Within RPBE on rescaled PBEsol geometries, the Au impurity on the (111) surface of copper (Cu) (Fm-3m) ((332) vicinal, no reconstruction, step B (close-packed, triangular microfacet), 11.7 Å terraces, 1 Au/7.6 Å of step) (remark: the same calculation in r2SCAN+rVV10 missed its lab check) is found to have a step binding energy (most stable step site vs. most stable terrace site, positive if the step is favored) of 0.07 eV, a ΔE_step per unit step length (Au, terrace → step) of -9 meV/Å, a dilute-limit Boltzmann estimate of log10(best step site occupancy/best terrace site occupancy) at 25 °C of 1.2, a dilute-limit Boltzmann estimate of log10(best step site occupancy/best terrace site occupancy) at 200 °C of 0.8 and a dilute-limit Boltzmann estimate of log10(best step site occupancy/best terrace site occupancy) at 400 °C of 0.5.